gaseous AlMe2(NiPr2), name: (diisopropylamido)dimethylaluminium by G0W0@ωB97X-D3(BJ)//ωB97X-D3(BJ) (remark: not checked against measurements) → binding energy of occupied level 20, counted from the highest, with levels of like energy grouped 24.8 eV, binding energy of occupied level 21, counted from the highest, with levels of like energy grouped 27.3 eV
o-ZrO₂ (Pca21) with 12.5 cation % Al filled layer by layer into adjacent cation planes stacked along [001] and compensating vacancies at 3.12% of the O positions, stress-free conditions, Zr₂₈Al₄O₆₂ computational cell, 32 formula units reversing polarization by the lowest-barrier unconstrained path located by r²SCAN+rVV10 (remark: the polar phase is strongly distorted) → average volume per cation in the transition-state structure 32.90 Å³, theoretical energy band gap (at the transition state) 4.26 eV
TiAlN2 in I41/amd, interstitial Cl, another low site, Cl takes a site of N and pushes that atom out, Cl next to 3 Al and 3 Ti and 5 N, host N displaced off the lattice sites, 0.24 Å from the nearest ideal N site by r²SCAN → d_min(Cl-Al) 2.19 angstrom, d_min(Cl-Ti) 2.29 angstrom, d_min(Cl-N) 2.32 angstrom
m-HfO₂, Ta(Hf)–Hᵢ complex, spin-polarized, total moment 0 μB at charge state +2 and 1 μB at charge state +1, not the lowest-energy structure but a metastable one at charge state +1 by HISS (remark: one charge is never the lowest (negative U); the pair isn't bound at some charges) → configuration-coordinate difference ΔQ between the q = +2 and q = +1 equilibrium geometries 1.30 amu^½ Å, ΔR_max between charge states +2 and +1 0.12 angstrom